Calculations on VAlO3 (C2/m) (parallel spins) with PBEsol yield an a-axis length of 10.74 Å, a b-axis lattice constant of 2.831 Å, a unit cell dimension c of 6.448 Å, a mass per unit volume of 4.425 g/cm³ and a ⟨d_NN⟩ of 1.875 Å.

Calculations on ordered ScAs0.5Sb0.5 (R-3m) with r²SCAN yield an a-axis length of 3.998 Å, a unit cell dimension c of 19.90 Å, a mass per unit volume of 5.185 g/cm³ and a ⟨d_NN⟩ of 2.804 Å.

With r²SCAN, we obtain for VCoNiSi3 (R3m) an a-axis length of 3.778 Å, a unit cell dimension c of 18.87 Å, a mass per unit volume of 5.401 g/cm³, a ⟨d_NN⟩ of 2.316 Å, a shortest center-to-vertex distance in the Si coordination polyhedron of 2.316 Å and a maximum first-shell bond length around silicon of 2.664 Å.

With PBEsol, we obtain for AuAg4CuSn4 (Pm) (at 1 GPa) an a-axis length of 5.891 Å, a b-axis lattice constant of 4.607 Å, a unit cell dimension c of 7.572 Å, a mass per unit volume of 9.488 g/cm³, a ⟨d_NN⟩ of 2.754 Å and a shortest center-to-vertex distance in the Sn coordination polyhedron of 2.669 Å.

Calculations on TaZr2HfSe8 (P2/m) ([100] axis strained uniaxially by +1.6%) with r2SCAN+D3(BJ) yield an a-axis length of 6.509 Å, a b-axis lattice constant of 3.679 Å, a unit cell dimension c of 12.36 Å, a mass per unit volume of 6.587 g/cm³, a ⟨d_NN⟩ of 2.645 Å and a shortest center-to-vertex distance in the Se coordination polyhedron of 2.616 Å.

Calculations on Zn8S5Se2Te (P3m1) ((0001) plane strained biaxially by +1.5%) with r²SCAN yield an a-axis length of 3.981 Å, a unit cell dimension c of 25.45 Å, a mass per unit volume of 4.606 g/cm³, a ⟨d_NN⟩ of 2.377 Å, a shortest center-to-vertex distance in the S coordination polyhedron of 2.332 Å and a maximum first-shell bond length around sulfur of 2.401 Å.

Calculations on Ta4Mn (I4/m) with r²SCAN yield an a-axis length of 7.272 Å, a unit cell dimension c of 3.133 Å, a mass per unit volume of 15.61 g/cm³ and a ⟨d_NN⟩ of 2.682 Å.

With HSE06, we obtain for La2STeH2 (P-3m1) ([1-100] axis strained uniaxially by +2%) an a-axis length of 4.190 Å, a unit cell dimension c of 8.133 Å, a mass per unit volume of 5.972 g/cm³, a ⟨d_NN⟩ of 2.638 Å, a shortest center-to-vertex distance in the S coordination polyhedron of 3.015 Å and a maximum first-shell bond length around sulfur of 3.071 Å.

With r²SCAN, we obtain for TiRu2Al (P4/mmm) an a-axis length of 3.035 Å, a unit cell dimension c of 6.024 Å, a mass per unit volume of 8.287 g/cm³ and a ⟨d_NN⟩ of 2.616 Å.

With PBEsol, we obtain for CrMo2HfN4 (P3m1) an a-axis length of 2.865 Å, a unit cell dimension c of 11.06 Å, a mass per unit volume of 10.10 g/cm³ and a ⟨d_NN⟩ of 2.131 Å.

Calculations on WOCl4 (I4) with r2SCAN+rVV10 yield an a-axis length of 8.412 Å, a unit cell dimension c of 3.889 Å, a mass per unit volume of 4.122 g/cm³ and a ⟨d_NN⟩ of 2.112 Å. When WOCl4 (I4) is measured, a = 8.463, c = 3.989 Å (tetragonal, X-ray powder diffraction) and the density is 3.95 g/cm³ (tetragonal).

Calculations on Cd4S2SeTe (P3m1) with PBEsol yield an a-axis length of 4.284 Å, a unit cell dimension c of 14.02 Å, a mass per unit volume of 5.367 g/cm³ and a ⟨d_NN⟩ of 2.587 Å.